With MACE-MPA-0 (machine-learned potential), we obtain for RuMoCN (space group P-6m2) (remark: without LO-TO splitting) a highest optical phonon frequency at Γ of 519 cm⁻¹.
With MACE-MPA-0 (machine-learned potential), we obtain for Nd2O2Te (space group P-3m1, #164) (remark: without LO-TO splitting) a highest optical phonon frequency at Γ of 352 cm⁻¹.
With MACE-MPA-0 (machine-learned potential), we obtain for Cd2Sn2S3Se (space group Pm) (remark: without LO-TO splitting) a highest optical phonon frequency at Γ of 217 cm⁻¹.
With r2SCAN meta-GGA, we obtain for B2PN (space group P-4m2, #115) (-1.6% biaxial strain in the (001) plane) (remark: without LO-TO splitting) a highest optical phonon frequency at Γ of 941 cm⁻¹.
Calculations on IrPt (space group R-3m, #166) (+3% biaxial strain in the (10-10) plane, other dimensions held) with MACE-MPA-0 (machine-learned potential) (remark: without LO-TO splitting) yield a highest optical phonon frequency at Γ of 139 cm⁻¹.
With r2SCAN meta-GGA, we obtain for TeO3 (space group R-3c, #167) (remark: without LO-TO splitting) a highest optical phonon frequency at Γ of 847 cm⁻¹.
With DFT (PBE), we obtain for Cd2BeS2Se (space group P3m1, #156) (remark: without LO-TO splitting) a highest optical phonon frequency at Γ of 589 cm⁻¹.
With PET-OMat-S (machine-learned potential), we obtain for CrMnPGe (space group P3m1, #156) (remark: not the ground state; without LO-TO splitting) a highest optical phonon frequency at Γ of 411 cm⁻¹.